Computed values

Zr2Si (I4/mcm), interstitial O by RPBE + defect scattering theory (remark: not checked against measurements) -> Tr(Δρ$_{0}$)/(3c) (c → 0) 31.6 μΩ cm per at.%
amorphous indium gallium zinc oxide with an atomic ratio of In:Ga:Zn = 2:1:1, O atom (bonded to 2 In and 1 Zn; 2.55 Å from the defect) at an O vacancy (charge 0; the missing O was bonded to 3 In and 1 Zn; nearest metals Zn at 1.7 Å, In at 2.1 Å, In at 2.1 Å, In at 2.6 Å and In at 3.5 Å) by DFT-r2SCAN (remark: such values missed their lab check; a learned potential made the glass) -> oxygen-17 quadrupolar coupling C_Q 4.93 MHz, asymmetry η$_{Q}$ of the quadrupole coupling tensor 0.34
TiN(001)/monoclinic HfO$_{2}$(010)/TiN(001) capacitor with excess oxygen (3.7 atoms/nm²), N atom (bonded to 1 N at 1.32 Å and 3 Ti at 1.93 to 2.00 Å; 2.5 Å from the defect's centre; 0.3 Å into the electrode from the electrode's outer plane) at interstitial O (2.3 Å into the electrode from the electrode's outer plane) in a stack by r2SCAN ΔSCF (remark: atoms' shifts narrowly missed their lab check; one small model of the interface; includes a wider rearrangement of the stack; atoms move off their sites) -> N 1s binding energy relative to the Fermi level, calibrated to one measured line 397.67 eV, N 1s core-level shift relative to the mean binding energy inside the defect-free electrode 0.51 eV
α-quartz silicon(IV) oxide, Ge–H defect pair ($\mathrm{Ge_{Si}}$–$\mathrm{H_{i}}$), charge 0, spin 1/2, about C1 symmetry, nucleus: Ge with 3 O at 1.74 to 1.80 Å, part of the defect and with the most spin by r2SCAN on HSE06 geometries (remark: this charge is never the stable one) -> nuclear quadrupole coupling constant C$_{Q}$ of ⁷³Ge -15.6 MHz, Voronoi atomic spin population ρ 0.527 electrons
cyclo[C(CHCH$_{3}$)CHCHCHCH]_ad + O_ad → cyclo[C(CHCH$_{2}$)CHCHCHCH]_ad + OH_ad on the (111) surface of Ir by optB88-vdW//rev-vdW-DF2 (remark: not checked against measurements) -> reaction energy for separately adsorbed reactants and products 0.22 eV
beta-trisilicon tetranitride (P6$_{3}$/m, hexagonal), Cr substitutional on Si ($\mathrm{Cr_{Si}}$), using elemental reference phases for the atomic chemical potentials by r2SCAN with HSE06 band edges (remark: not checked against measurements) -> defect formation energy at mid-gap 2.85 eV, energetically most favorable charge state, Fermi level halfway between VBM and CBM 0.00 e
Hf$_{0.75}$Zr$_{0.25}$O$_{2}$ in the polar orthorhombic Pca2_1 phase, mechanically free, single Hf$_{24}$Zr$_{8}$O$_{64}$ SQS, monodomain, long axis as 1, polarization as 3, sign of P taken from the fluorite reference by DFT (LDA) (remark: not checked against measurements) -> second-order elastic constant C44 94 GPa, second-order elastic constant C55 100 GPa, second-order elastic constant C66 142 GPa
the reaction MoH2Cp2* → MoH2(cyclo[CCHCHCHCH])(Cp)* + H* on Mo(110) precovered with 4.6 H per nm², 1.75 nm² cell by RPBE//rev-vdW-DF2 (remark: the clean surface's value is doubtful) -> change in transition-state energy from the clean surface, with both energies relative to the gas 0.14 eV
splitting of surface-bound CH$_{3}$O into surface-bound HCHO and one hydrogen adatom on the silicon/titanium-terminated (131) face of C54 TiSi$_{2}$ (a-axis shortest, c-axis longest) by RPBE//rev-vdW-DF2 (remark: not checked against measurements) -> reaction energy for separately adsorbed reactants and products 0.71 eV
gas-phase reaction AsCl2(NiPr2) → AsCl2 + NiPr2 by PBE0-D3(BJ) -> d(As-N) to the leaving ligand in the reactant 1.787 angstrom, total Wiberg-Mayer bond order to the leaving ligand 1.04, relaxed force constant of the bond that breaks 385 N/m, sum of Bader atomic charges over the leaving ligand in the reactant -0.40 e, ΔE$_{elec}$ for dissociation into unrelaxed fragments 274 kJ/mol
a Si dangling bond (backed by three N) near the interface of Si3N4 on GaN(1-100), 5.0 Å into the amorphous Si3N4 from interface 2, total charge 0, reaction: Si• + H2 → Si-H + H by r2SCAN+rVV10 (remark: one path at one site in one model; the released atom ends up bonded, not free; an end point may not be fully relaxed; the bonds that change differ from those named; more than one step, with one saddle converged; not checked against measurements) -> ΔE$_{TS}$ vs. DB⁰ + H$_{2}$(g) 0.92 eV
NiCl$_{2}$(10$\bar{1}$4) surface, reaction Ni(OH)* + Cl* → Ni vacancy + NiCl(OH)(g) at a top Ni atom (originally bonded to 5 Cl), in-plane supercell area: 1.44 nm2 by HSE06-D3(BJ)//r2SCAN+rVV10 (remark: not checked against measurements) -> etch product desorption energy 3.74 eV
rock-salt titanium(III) nitride (Fm$\bar{3}$m, cubic), Cr substitutional on Ti ($\mathrm{Cr_{Ti}}$) by RPBE (remark: not checked against measurements) -> principal value of the isotropic elastic dipole tensor, P (positive = expansive) -2.3 eV
Sn:ZrO$_{2}$ in the antipolar Pbca phase, 25 cation% Sn, zero stress, one Zr$_{24}$Sn$_{8}$O$_{64}$ special quasirandom structure (SQS) by DFT-r2SCAN (remark: not checked against measurements) -> computed band gap E$_{g}$ (counting any defect levels) 3.79 eV
atomic Br on OH-terminated amorphous Al$_{2}$O$_{3}$ (7.2 OH nm⁻²), coverage of 0.90 × 10¹⁴ cm⁻² by r2SCAN+rVV10 (remark: one small patch, and a learned potential made the glass; the surface is metastable, as it has a lower form) -> min. d(Br–O), adsorbate Br to surface O 2.72 angstrom, d$_{min}$(H···Br) for O-H···Br hydrogen bonds donated by the surface 2.53 angstrom
As_Si defect 5.0 Å beneath the Ni/Si-terminated (010) surface of NiSi, crystal axes b, a, c in order of increasing length by RPBE on rescaled rev-vdW-DF2 geometries (remark: the same calculation in rev-vdW-DF2 missed its lab check on pure metals) -> ΔE$_{sub}$ (As from AsH$_{3}$(g) − 3/2 H$_{2}$(g), Si to Si(s)) 0.37 eV
hydroxylated hexagonal La$_{2}$O$_{3}$(0001) (rearranged, surface OH) with 0.8 HCl/nm² adsorbed, in-plane supercell area: 1.20 nm2 by rev-vdW-DF2//r2SCAN+rVV10 -> change in vacuum level on surface modification, aligned to the potential in the slab interior 0.94 eV
interstitial H near SiO$_{2}$ on Si-strained Si$_{0.75}$Ge$_{0.25}$(001), 0.9 Å into the Si$_{0.75}$Ge$_{0.25}$ from interface 2, 2 Si neighbours at charge +1, 1 Si at charge -1 by HISS (remark: one site in one model; a metastable level in HSE06; the same calculation in HSE06 missed its lab check) -> +1/0 CTL relative to the Si$_{0.75}$Ge$_{0.25}$ VBM 0.98 eV, 0/-1 CTL relative to the Si$_{0.75}$Ge$_{0.25}$ VBM 0.67 eV
Hf in place of one W atom in the top plane of the W(110) surface by rev-vdW-DF2 -> Hf z-coordinate relative to the top atoms of the clean slab (positive towards vacuum) 0.28 angstrom, Hf displacement from the ideal lattice site 0.28 angstrom, Hf–W NN distance 2.84 angstrom, Bader charge on Hf 1.02 e, maximum displacement of the host atoms 0.08 angstrom
NH$_{2}$ on acac-precovered Rh(111) (1.3 acac/nm²), 1.57 nm² cell, acac: acetylacetonate by optB88-vdW//rev-vdW-DF2 (remark: the same calculation in rev-vdW-DF2 missed its lab check on clean surfaces; the clean surface's cell may differ in width) -> adsorption energy relative to that on the clean surface (positive = destabilized) -0.03 eV
CHC adsorbate layer on the N termination of ε-TaN(10$\bar{1}$1), periodic surface cell of 1.12 square nanometres by rev-vdW-DF2 (remark: not checked against measurements; the surface itself rearranges; at best metastable in rev-vdW-DF2; lies above a mixture of thinner and denser layers in rev-vdW-DF2) -> E$_{f}$ per adsorbate at 8.0 nm⁻² (average, referenced to CH$_{4}$(g) and H$_{2}$(g)) 3.27 eV
lone copper adatom at an A step on Cu(111) whose edge has magnesium in every second site by transition-state theory on RPBE with r2SCAN+rVV10's prefactor (remark: the same calculation in r2SCAN+rVV10 missed its lab check on barriers; the adatom is metastable, as it's lower once it enters or rearranges the surface; the added element's arrangement is assumed) -> Γ$_{hop}$ per path on the terrace at 25 °C 7.1e+10 s⁻¹
HCl attack on a Si(OSiH$_{3}$)(OH)$_{2}$-OSiH$_{3}$ cluster representing SiO$_{2}$ with Si–O bond rupture in aqueous medium, associative reaction path, 1 M etchant as a preformed complex, 3 added explicit waters by ωB97M-V/C-PCM//B3LYP-D4 (remark: this method missed its lab check; in ωB97M-V/SMD it lies below a neighboring minimum, so is no barrier from that side) -> free energy of activation from the separated reactants to the first transition state at 25 °C (Si–Cl bond formation with 2 hydrogen transfers) 81.5 kJ/mol
the gas-phase oxidative addition Ru(cymene) + H2O → RuH(cymene)(OH), cymene: p-cymene by ωB97X-D3(BJ) -> separation in the product of the oxygen and hydrogen atoms whose bond was cleaved 2.49 angstrom, residual O···H Mayer bond order in the product after cleavage of that bond 0.00, r_Ru–O (new bond, product geometry) 1.92 angstrom, Ru–O Mayer bond order in the product (new bond) 0.92, r_Ru–H (new bond, product geometry) 1.62 angstrom, Ru–H Mayer bond order in the product (new bond) 0.93